1. BaCu2P2 (space group P4/nmm), (100) surface, 4.2 Å thick layer: vdW-DF-cx work function 3.0 eV
2. Nb4AlB (space group P4/mcc), (101) surface, 7.7 Å film: r2SCAN+rVV10 work function 3.9 eV
3. ZrInSn (space group Cmcm), (001) surface, 10.4 Å film: DFT-r2SCAN work function 4.1 eV
4. Zr3ZnIn2 (space group P4/mmm), (110) surface, 6.5 Å thick layer: DFT-r2SCAN work function 3.8 eV
5. InSb2Te4, neutral Te-on-In antisite in a sheet, 28-atom cell: DFT-PBEsol work function 4.6 eV
6. SrAu2Al2 (space group I4/mmm), (100) surface, 6.5 Å thick layer: DFT-PBEsol work function 3.6 eV
7. hexagonal Ni3In, (10-10) surface, 4.6 Å thick layer: BEEF-vdW work function 4.6 eV
8. CoCuSn4 (space group R-3m), (11-20) surface, 8.8 Å film: DFT-PBEsol work function 4.3 eV
9. Ru3CuAl8 (space group Immm), (010) surface, 12.5 Å thick layer: BEEF-vdW work function 3.6 eV
10. Sc4TiSb5, film with its surfaces parallel to the (001) planes, slab thickness ca. 14 Å, Miller indices {100} in the underlying cubic lattice, Zr substitution at the outermost Sc positions: DFT-PBEsol work function 4.0 eV
11. Hf2Ni2Au (space group P4/mbm), (100) surface, 6.9 Å thick layer: DFT-r2SCAN work function 3.8 eV
12. ZrTiSe2Te2, Br replacing Te (site 4 of 4) in a sheet, 1/12 substitution: AM05 (remark: doubtful) work function 4.9 eV
13. TaWMo2, film with its surfaces parallel to the (010) planes, slab thickness of about 9 Å, indexed in the ordered cell, Mo atoms nearest the surface replaced with Nb: DFT-HSE06 work function 4.8 eV
14. TaV2Si6 (space group C222), (001) surface, 12.8 Å thick layer: DFT-PBEsol work function 4.3 eV
15. AgF2, film with its surfaces parallel to the (010) planes, with a thickness of about 11 Å: DFT-r2SCAN work function 7.4 eV
16. CoNi3Cu2 (space group P3m1), (11-20) surface, 3.7 Å thick layer: HISS work function 4.3 eV
17. HfSn2S3Se3, neutral S vacancy (next to 1 Hf and 2 Sn) in a sheet, 27-atom cell: DFT-HSE06 (remark: doubtful) work function 5.0 eV
18. B2 ScPt (space group Pm-3m), (110) surface, 13.8 Å film: r2SCAN+SOC work function 3.6 eV
19. YCu2Si2, film with its surfaces parallel to the (100) planes, ≈8 Å thick, Cu → Au substitution at the outermost Cu sites: DFT-HSE06 work function 4.4 eV
20. Sc2PtPdGa4 (space group Amm2), (010) surface, 10.6 Å thick layer: DFT-r2SCAN work function 4.4 eV
21. Ba3Pd3Cu, film with its surfaces parallel to the (001) planes, slab thickness of about 15 Å, indexed in the ordered cell, Pd atoms nearest the surface replaced with Pt: DFT-PBEsol work function 2.5 eV
22. FeNi2, (001) film, about 9 Å thick, with Pt for the outermost Fe: EV93 work function 4.4 eV
23. Au2Ag2SnBi (space group I4mm), (100) surface, 6.2 Å thick layer: DFT-PBEsol (remark: doubtful) work function 4.3 eV
24. Mg3Y3AgZn2 (space group P-62m), (10-10) surface, 19.4 Å thick layer: DFT-r2SCAN work function 3.1 eV